Simulation summary

LiHSeO3 (P212121) by r2SCAN => highest polar longitudinal optical phonon frequency 2966 cm⁻¹
Li2ZnGeS4 (Pc) by r2SCAN => ε_s 7.2
K6MnS4 (P63mc) by r2SCAN+rVV10 => maximum phonon wavenumber 293 cm⁻¹, maximum ω_LO(Γ) 293 cm⁻¹, average phonon wavenumber 146 cm⁻¹, equivalent Debye temperature for the first phonon frequency moment 280 K, largest gap in the phonon spectrum 35 cm⁻¹, energy of zero-point lattice vibrations 27.1 meV/atom
SrZn(SeO4)2 (R-3), p-type carriers by HSE06 with spin–orbit coupling (remark: The holes are so heavy that they may hop rather than move in bands, which the calculation assumes) => Seebeck coefficient at 600 K and a carrier concentration of 1e+18 cm⁻³ 874 μV K⁻¹, Seebeck coefficient at 600 K and a carrier concentration of 1e+19 cm⁻³ 676 μV K⁻¹, Seebeck coefficient at 600 K and a carrier concentration of 1e+20 cm⁻³ 477 μV K⁻¹, Seebeck coefficient at 600 K and a carrier concentration of 1e+21 cm⁻³ 279 μV K⁻¹